Computed values

DFT-PBEsol gives In2Ga5N2Sb5 [Cm] a mean distance from the N site to its 4 nearest neighbours of 1.991 Å.
DFT-PBE predicts that In3Ga3NSb5 [Cm] has a mean distance from the N site to its 4 nearest neighbours of 2.267 Å.
DFT-PBEsol predicts that In4Al2P3N3 [Cm] has a mean distance from the N site to its 4 nearest neighbours of 2.142 Å.
DFT-r2SCAN gives GaAl6NAs6 [Cm] a mean distance from the N site to its 4 nearest neighbours of 2.038 Å.
DFT-PBEsol gives In2Ga2NAs3 [Pm] a mean distance from the N site to its 4 nearest neighbours of 2.179 Å.
DFT-r2SCAN predicts that InGa2Al2N5 [Cm] has a mean distance from the N site to its 4 nearest neighbours of 1.972 Å.
DFT-PBE gives In2Ga2N3Sb [Pm] a mean distance from the N site to its 4 nearest neighbours of 2.087 Å.
DFT-PBEsol predicts that Al6N5As [Pm] has a mean distance from the N site to its 4 nearest neighbours of 1.936 Å.
DFT-PBEsol predicts that Ga4Al2N5Sb [Pm] has a mean distance from the N site to its 4 nearest neighbours of 1.990 Å.
DFT-PBEsol predicts that In2GaNAs2 [Cm] has a mean distance from the N site to its 4 nearest neighbours of 2.160 Å.
DFT-PBEsol gives In3AlGaN5 [Cm] a mean distance from the N site to its 4 nearest neighbours of 2.066 Å.
DFT-PBEsol predicts that In3Al2N4Sb [Cm] has a mean distance from the N site to its 4 nearest neighbours of 2.111 Å.